Calculated properties

crystal & space group & functional & frequency of the strongest IR mode [1/cm] & integrated IR intensity (strongest peak) [km/mol] & total IR intensity [km/mol] & highest polar LO phonon frequency [1/cm] \\
\hline
Mg₆ZrO₈ & #225 & r²SCAN & 336 & 8073 & 9896 & 710 \\
K2U2O7 & P21/c & r²SCAN & 757 & 2160 & 9107 & 876 \\
Cs₂MnO₄ & #62 & r2SCAN+U and HSE06 & 848 & 770 & 2349 & 941 \\
CdAlBiTe & #160 & r2SCAN+rVV10 and r2SCAN & 282 & 355 & 771 & 312 \\
Ca3UO6 & R-3 & r²SCAN & 508 & 2573 & 7555 & 679 \\
BaSiP2 & I-42d & r2SCAN+rVV10 and r2SCAN & 467 & 1091 & 2170 & 503 \\
Cd₂TeS & #122 & r2SCAN+rVV10 and r2SCAN & 246 & 374 & 945 & 288 \\
Ba₃Y₂F₁₂ & #127 & r²SCAN & 186 & 839 & 4225 & 470 \\
Li₂SeO₄·H₂O & #4 & r²SCAN & 3643 & 667 & 5019 & 3676 \\
Tb2Se3 & Pnma & r²SCAN & 154 & 348 & 1359 & 211 \\
KSmPdO₃ & #12 & r²SCAN & 674 & 1086 & 3762 & 748 \\
tetragonal YOF & - & r²SCAN & 359 & 1138 & 1753 & 607 \\
Mg₃PN & #127 & r²SCAN & 557 & 1448 & 5235 & 652 \\
BaLaAgSe₃ & #63 & r2SCAN+rVV10 and r2SCAN & 124 & 400 & 1201 & 198 \\
Ag₂ZnSiTe₄ & #82 & r2SCAN+rVV10 and r2SCAN & 336 & 499 & 1149 & 347 \\
La₂CoMnO₆ & #14 & r2SCAN+U and PBEsol+U & 417 & 1236 & 9630 & 636 \\